r2SCAN+rVV10 predicts that CsTlGeBr4 in I4mm has a me* of 0.25 m_e.
r2SCAN+rVV10 gives C12H16F6O6 in P2_12_12 a me* of 6.00 m_e.
r2SCAN+U predicts that NiFe2V3(PO4)6 in P1 has a me* of 33.00 m_e.
r2SCAN+rVV10 gives C12H13NO3RuSi in P-1 a me* of 11.00 m_e.
r2SCAN+rVV10 predicts that the cesium holmium zinc telluride CsHoZnTe3 in Cmcm has a me* of 0.51 m_e.
r2SCAN+rVV10 gives Rb2LiDyCl6 in P21/c a me* of 2.00 m_e.
r2SCAN+rVV10 gives the barium bismuth antimonide Ba6Bi3Sb in P2_1/c a me* of 0.21 m_e.
r2SCAN+rVV10 predicts that (H3O)Nd(SO4)2 in P2_1/c has a me* of 5.00 m_e.
r2SCAN+rVV10 predicts that the Cs-K-Al-Bi compound Cs2KAlBi2 in Ibam has a me* of 0.14 m_e.
r2SCAN+U predicts that the barium manganese oxide BaMn6O12 in C2/m has a me* of 8.30 m_e.
r²SCAN predicts that Nd4Si2O7Se3 in I4_1/amd has a me* of 1.80 m_e.
r2SCAN+rVV10 gives La2SeS2 in Immm a me* of 0.78 m_e.
r2SCAN+rVV10 predicts that SbAsSe3 in P21/m has a me* of 0.31 m_e.
r2SCAN+rVV10 gives C16H16N2O2S in P-1 a me* of 7.10 m_e.
r²SCAN predicts that the rubidium yttrium fluoride RbYF4 in Cmcm has a me* of 0.60 m_e.
r²SCAN predicts that Li3CuO3 in P42/mnm has a me* of 1.70 m_e.
r2SCAN+rVV10 predicts that the rubidium gold chloride RbAuCl4 in C2/c has a me* of 5.80 m_e.
r2SCAN+U+rVV10 predicts that the magnesium cobalt bromide MgCoBr4 in C2/m has a me* of 46.00 m_e.
r2SCAN+rVV10 gives the potassium bismuth uranium sulfide K3Bi3US8 in R-3m a me* of 8.40 m_e.
r2SCAN+U gives LiCrV(PO4)2F2 in P1 a me* of 5.40 m_e.
r²SCAN predicts that In2NpSbO8 in Cmmm has a me* of 2.20 m_e.
r2SCAN+rVV10 gives Rb2TcBr5F in I4mm a me* of 14.00 m_e.
r2SCAN+rVV10 gives AsCl11 in P-1 a me* of 1.90 m_e.
r2SCAN+rVV10 gives the strontium bismuth arsenide Sr3BiAs in P2_1/c a me* of 0.18 m_e.